DFT results

Crystal  Space group  Method  Volume per atom [Å³ per atom]
RaSrMnAmO6  F-43m, no. 216  r2SCAN+U  14.0
V4GeC2P  P-6m2  r2SCAN meta-GGA  11.4
HgSO4·3H2O  Cc, no. 9  r2SCAN+rVV10  9.8
Tl3Tb2DySe6  C2/m  r2SCAN+rVV10  28.6
NaAgGeF6  P-31c, no. 163  r2SCAN meta-GGA  14.0
La3As2  P-3m1, no. 164  r2SCAN+rVV10  33.5
Dy2Pt9Ge3  C2/c, no. 15  r2SCAN meta-GGA  16.7
ScNi4B4  P42/nmc, no. 137  r2SCAN meta-GGA  9.3
Rh2CuAl3  Cmmm  r2SCAN meta-GGA  13.2
CsAlPo2  C2/c, no. 15  r2SCAN+rVV10  42.1
VRh4Al5  P4/mmm, no. 123  r2SCAN meta-GGA  13.5
Ti5TaNb6  Cmmm  r2SCAN meta-GGA  17.8
CuNbS3  Cmcm, no. 63  r2SCAN meta-GGA  16.6
K2AcBiTe4  P2/m  r2SCAN+rVV10  38.7
MgSnF4  C2, no. 5  r2SCAN+rVV10  13.7
Sr2MgSn  Fm-3m  r2SCAN meta-GGA  33.6
Ba4CaMg3  Pmmm, no. 47  r2SCAN meta-GGA  44.8
LiEuSb  Pnma, no. 62  r2SCAN+rVV10  25.6
NaAg2AcF8  I422, no. 97  r2SCAN meta-GGA  15.2
EuCdPb  P63mc  r2SCAN meta-GGA  29.0
Mg15Mn  P-6m2, no. 187  r2SCAN meta-GGA  22.0
Ta6O  C2/m, no. 12  r2SCAN meta-GGA  16.3
InGe2TaO8  I-4m2, no. 119  r2SCAN meta-GGA  11.4
TiTaMo2  P4/mmm, no. 123  r2SCAN meta-GGA  16.2
C16H12CdN2O8  P2/c, no. 13  r2SCAN+rVV10  10.5
La4IrTe2S  P2/m, no. 10  r2SCAN+rVV10  30.1
BaCrNiAs2  I-4m2, no. 119  r2SCAN meta-GGA  21.1
Na3PuTi2Te6  C2/m, no. 12  r2SCAN+rVV10  28.6
Zr6NbIn5  Cmmm, no. 65  r2SCAN meta-GGA  21.8
Ag7ZnGa2Sn2  Cmmm, no. 65  r2SCAN meta-GGA  18.7
Zn4AsNBr2  I-4, no. 82  r2SCAN meta-GGA  21.2
K2NaUTe4  P2/m  r2SCAN+rVV10  35.7